DFT results

* ferroelectric Pca2_1 Hf0.5Zr0.5O2(001) film sandwiched between Mo(110) electrodes under short-circuit conditions, 8 cation planes thick, ordered alloy, bcc Mo strained to fit the film, abrupt single-domain model, polarization counted from cubic fluorite, with Ta in place of the metal of the electrode's first plane at its top interface, polarized toward the top interface: HSE06 band edges on the r²SCAN+rVV10 line-up (remark: this method missed its lab check) electron barrier (interface that the polarization points away from) 1.98 eV, electron barrier (interface that the polarization points toward) 1.63 eV, hole barrier (interface that the polarization points away from) 3.79 eV, hole barrier (interface that the polarization points toward) 4.14 eV
* polar Pca2_1 Hf0.5Zr0.5O2(001) slab between the Ti faces of two TiN(111) electrodes shorted together, 8 cation planes thick, ordered alloy, rock-salt TiN strained to fit the film, single domain, polarization counted from cubic fluorite, with Si in place of all the outermost cations at its top interface, polarized away from the top interface: RPBE on r²SCAN+rVV10 geometries (remark: the same calculation in HSE06 missed its lab check; an interface reacted; the film became distorted at an interface) electron barrier (interface that the polarization points away from) 1.41 eV, electron barrier (interface that the polarization points toward) 0.25 eV, hole barrier (interface that the polarization points away from) 2.75 eV, hole barrier (interface that the polarization points toward) 3.90 eV